[r2SCAN] AgNCO (space group P21/m) (remark: doubtful: it includes the strain energy of another functional's geometry): formation energy = -0.32 eV per atom; vs measured: formation enthalpy -21.1 kcal/mol (cyanate, 298 K)
[HSE06] In5P2Bi3 (space group I-4m2): formation energy = -0.10 eV per atom
[r2SCAN] FeB-type zirconium monogermanide: formation energy = -0.88 eV per atom
[PET-OMat-S (machine-learned potential)] B4P2AsSb (space group P-4m2, tetragonal): formation energy = -0.03 eV per atom
[MACE-MPA-0 (machine-learned potential)] In5Al3Sb8 (space group Cm, monoclinic): formation energy = -0.13 eV per atom
[SevenNet-l3i5 (machine-learned potential)] W2NbIr (space group P42/mmc, tetragonal): formation energy = -0.27 eV per atom
[PBEsol] InGaAl2P2Sb2 (space group Pm, monoclinic): formation energy = -0.22 eV per atom
[r2SCAN+rVV10] HfMoSe2Te2 (space group P-3m1, trigonal): formation energy = -0.81 eV per atom
[HSE06] Sc3P2Se (space group Immm): formation energy = -1.81 eV per atom
[MS-B86bl] CaPbCdO2I2 (space group Cm): formation energy = -1.32 eV per atom
[r2SCAN+D3(BJ)-ATM] KZrPO5 (space group C2/c, monoclinic) (remark: doubtful: it includes the strain energy of another functional's geometry): formation energy = -2.96 eV per atom
[mBEEF] PdNi3Ge2 (space group P4mm, tetragonal) (remark: doubtful: it includes the strain energy of another functional's geometry): formation energy = -0.41 eV per atom
[PET-OMAD-S (machine-learned potential)] PtAgCuAl3 (space group Pmm2, orthorhombic): formation energy = -0.31 eV per atom
[HSE06] Au5SiP (space group P4/mmm, tetragonal): formation energy = 0.24 eV per atom
[TM] BeOsSn (space group I4mm): formation energy = -0.05 eV per atom
[PBEsol] V4Rh4Ga2BiSb (space group I-4, tetragonal): formation energy = -0.23 eV per atom
[RPA@r2SCAN] AuSn (space group I4/mmm): formation energy = -0.04 eV per atom; vs measured: AuSn (nickel arsenide structure, P63/mmc): formation enthalpy -31 kJ/mol, or -0.16 eV/atom
[MACE-MPA-0 (machine-learned potential)] Hf2ZrTiN4 (space group Pmmm, orthorhombic): formation energy = -1.77 eV per atom
[r2SCAN] Sr2Sn3O8 (space group C2/m, monoclinic): formation energy = -2.32 eV per atom
[PET-OMAD-S (machine-learned potential)] TaWTiRu (space group F-43m, cubic): formation energy = -0.11 eV per atom
[r2SCAN] Li2IBr (space group I-42d): formation energy = -1.67 eV per atom
[LDA] YTiC (space group P4/nmm, tetragonal) (remark: doubtful: it includes the strain energy of another functional's geometry): formation energy = -0.21 eV per atom
[vdW-DF] Al5AsSb4 (space group Imm2) (remark: doubtful: it includes the strain energy of another functional's geometry): formation energy = -0.34 eV per atom
[PBEsol] LuScSe2 (space group R3m): formation energy = -1.67 eV per atom